{"formula": "Sc2MoGa5", "sg": "I4mm", "xc": "r²SCAN+SOC", "remark": "doubtful: it includes the strain energy of another functional's geometry", "ΔEf [eV per atom]": -0.44}
{"formula": "Sn4PtS5Se5", "sg": "Cm", "case": "2D sheet, 1 layer thick", "xc": "optPBE-vdW", "remark": "doubtful: it includes the strain energy of another functional's geometry", "ΔEf [eV per atom]": -0.33}
{"formula": "ZrTi2Pt3Si3", "sg": "P3m1", "xc": "PBEsol", "ΔEf [eV per atom]": -1.00}
{"formula": "Zn4Se2STe", "sg": "I-42m", "xc": "SevenNet-l3i5 (machine-learned potential)", "ΔEf [eV per atom]": -0.66}
{"formula": "In7Sn5", "sg": "Pmm2", "xc": "r²SCAN+SOC", "ΔEf [eV per atom]": 0.10}
{"formula": "Pd3Cu2Au3", "sg": "Amm2", "xc": "rSCAN", "remark": "doubtful: it includes the strain energy of another functional's geometry", "ΔEf [eV per atom]": -0.10}
{"formula": "Zn3CuS4", "sg": "P-43m", "xc": "PBEsol", "ΔEf [eV per atom]": -0.62}
{"formula": "Ni2Zr3Ge4", "sg": "C2/m", "xc": "r2SCAN", "ΔEf [eV per atom]": -0.71}
{"formula": "GeSc2Te4", "sg": "I-4m2", "xc": "PET-OMAD-S (machine-learned potential)", "ΔEf [eV per atom]": -0.82}
{"formula": "Mg2NiS4", "sg": "Cmmm", "xc": "BEEF-vdW", "ΔEf [eV per atom]": -0.91}
{"formula": "In3Ga3PAs5", "sg": "Cm", "xc": "PBEsol", "ΔEf [eV per atom]": -0.23}
{"formula": "MoRu6", "sg": "C2/m", "xc": "PET-MAD-S 1.6 (machine-learned potential)", "ΔEf [eV per atom]": 0.09}
{"formula": "ZrTiNi2InSb", "sg": "Fdd2", "xc": "r2SCAN", "ΔEf [eV per atom]": -0.62}
{"formula": "Li2UF8", "sg": "I4/mmm", "xc": "PBEsol", "ΔEf [eV per atom]": -3.09}
{"formula": "U2Pt2Sn", "sg": "P4/mbm", "xc": "SevenNet-0 (machine-learned potential)", "ΔEf [eV per atom]": -0.62}
{"formula": "Co2ZnSi", "sg": "P4/mmm", "xc": "PBEsol", "ΔEf [eV per atom]": -0.44}
{"formula": "Sn3Bi6Sb2As", "sg": "C2/m", "xc": "r2SCAN", "ΔEf [eV per atom]": 0.11}
{"formula": "HfTiZnN", "sg": "Cmcm", "xc": "r²SCAN+rVV10", "remark": "doubtful: it includes the strain energy of another functional's geometry", "ΔEf [eV per atom]": -1.24}
{"formula": "Al8N4As3P", "sg": "Cm", "xc": "HSE06", "remark": "doubtful: it includes the strain energy of another functional's geometry", "ΔEf [eV per atom]": -0.75}
{"formula": "Ge2AlTaO6", "sg": "R3", "xc": "rev-vdW-DF2", "ΔEf [eV per atom]": -2.36}
{"formula": "Na3InSb2", "sg": "P21/c", "xc": "HSE06", "ΔEf [eV per atom]": -0.47}
{"formula": "Ca3MgO8", "sg": "R-3", "xc": "LDA", "remark": "doubtful: it includes the strain energy of another functional's geometry", "ΔEf [eV per atom]": -2.18}
{"formula": "MgCoGa2", "sg": "P21/c", "xc": "PBEsol", "ΔEf [eV per atom]": -0.31}
{"formula": "ordered Cd0.75Hg0.25O", "sg": "Pmn21", "xc": "HSE06", "remark": "doubtful: it includes the strain energy of another functional's geometry", "ΔEf [eV per atom]": -0.81}